Crystal, System, Method, Remark, Quadrupole coupling C_Q of ¹⁷O [MHz], Field-gradient asymmetry η
InGaZnO4 (amorphous), "O atom (bonded to 2 In, 1 Ga and 1 Zn; 3.43 Å from the defect) at an O vacancy holding one H (charge -1; as H on metal; the missing O was bonded to 1 In, 1 Ga and 1 Zn; nearest metals Ga at 1.4 Å, In at 1.7 Å, Zn at 2.2 Å, Zn at 3.3 Å and In at 3.5 Å)", DFT-r2SCAN, "such values missed their lab check; a learned potential made the glass; metals trap two of the electrons, and in HSE06 such forms are almost never as stable as charge +1", 3.68, 0.33